Computed values

1. Sr$_{4}$PtZn$_{3}$ (Pmm2, orthorhombic): r2SCAN meta-GGA Im ε$_{inter}$ at ħω = 0.5 eV 70, Im ε$_{inter}$ at ħω = 0.75 eV 45, Im ε$_{inter}$ at ħω = 1 eV 29, Im ε$_{inter}$ at ħω = 1.25 eV 17, Im ε$_{inter}$ at ħω = 1.5 eV 14, Im ε$_{inter}$ at ħω = 2 eV 8.5
2. Zr$_{2}$TiNiPd$_{3}$As$_{4}$ (Pm, monoclinic): r2SCAN meta-GGA Ni NQCC (absolute value) 4.15 MHz, highest-frequency Ni NQR line 2.10 MHz
3. Rh$_{2}$HfIn (I4/mmm, tetragonal): r2SCAN meta-GGA L* value 73, CIELAB red-green coordinate a* 3, yellowness (b*) 1, CIELAB chroma C* 3
4. La$_{2}$Se$_{2}$S (Cmc2$_{1}$, orthorhombic): r2SCAN+rVV10 occupation n_5d per La atom 1.8, occupation n_4f per La atom 0.2, occupied La 4f band center relative to the valence band maximum -1.53 eV, occupation n_4p per Se atom 4.7, occupied Se 4p band center relative to the valence band maximum -2.03 eV, occupation n_3p per S atom 4.7
5. Sc$_{4}$In$_{3}$Sn (Pmma, orthorhombic): r2SCAN meta-GGA occupation n_5s per Sn atom 1.4, occupied Sn 5s band center relative to the Fermi level -7.86 eV, occupation n_5p per Sn atom 3.0, occupied Sn 5p band center relative to the Fermi level -3.02 eV
6. CaMgRhGe$_{2}$ (I$\bar{4}$m2, tetragonal): r2SCAN meta-GGA NN Ge–Ge separation 2.50 Å, minimum Mg–Ge interatomic distance 2.58 Å, minimum Rh–Ge interatomic distance 2.58 Å, minimum Ca–Ge interatomic distance 3.17 Å
7. HoMoC$_{2}$ (Pnma, orthorhombic): r2SCAN meta-GGA incompressibility 212 GPa
8. K$_{3}$MnPu$_{2}$S$_{6}$ (C2/m, monoclinic): r2SCAN+rVV10 mean Bader basin volume V$_{Bader}$ of K 20.7 Å³, mean Bader basin volume V$_{Bader}$ of Mn 12.6 Å³, mean Bader basin volume V$_{Bader}$ of Pu 19.6 Å³, mean Bader basin volume V$_{Bader}$ of S 31.1 Å³
9. CaNb$_{2}$F$_{11}$ (Ibam, orthorhombic): r2SCAN meta-GGA 3d-projected local density of states at the Fermi level per eV per calcium atom 0.005, 4d-projected local density of states at the Fermi level per eV per niobium atom 0.43, 2p-projected local density of states at the Fermi level per eV per fluorine atom 0.023
10. ZrIrZn$_{2}$ (Pmmn, orthorhombic): r2SCAN meta-GGA Im ε$_{inter}$ at ħω = 3 eV 16, Im ε$_{inter}$ at ħω = 5 eV 13
11. YRh$_{3}$O$_{6}$ (Cmmm, orthorhombic): r2SCAN meta-GGA volume scaling exponent of the magnetic moment 1.77, bulk modulus B 216 GPa
12. Fe$_{2}$NiCu (Pmmm, orthorhombic): r2SCAN meta-GGA Drude plasma frequency 6.67 eV, RMS Fermi velocity 6.36 ×10⁵ m/s, interconnect figure of merit ρλ 8.46 ×10⁻¹⁶ Ω m², lowest plasma frequency ω$_{p}$ 6.31 eV, maximum plasma frequency 6.86 eV, ρλ along the most favorable axis 7.15 ×10⁻¹⁶ Ω m²